Co25Ni4 [I-43m], dilute Mn dopant / r2SCAN meta-GGA / Mn solution energy E_sol: -1.01 eV / Mn solution enthalpy at saturation: -0.45 eV / change in crystal volume on incorporating a single manganese impurity: 2.7 Å^3
B3Co10Fe [Fm-3m], dilute Mn dopant / r2SCAN meta-GGA / Mn solution energy E_sol: -0.47 eV / Mn solution enthalpy at saturation: 0.12 eV / change in crystal volume on incorporating a single manganese impurity: 1.2 Å^3
AlFeSi2 [Cmcm], dilute Mn dopant / r2SCAN meta-GGA / Mn solution energy E_sol: -0.65 eV / Mn solution enthalpy at saturation: 0.26 eV / change in crystal volume on incorporating a single manganese impurity: 2.1 Å^3